Calculated properties

At the PET-OMAD-S (machine-learned potential) level, RhInCu₂ (Pmm2) shows a wavenumber of the lowest-lying optical phonon at the Brillouin zone centre (negative if imaginary) of 79.40 cm-1.

At the MACE-MPA-0 (machine-learned potential) level, HfCrPd₆ (P4/mmm) shows a wavenumber of the lowest-lying optical phonon at the Brillouin zone centre (negative if imaginary) of 96.23 cm-1.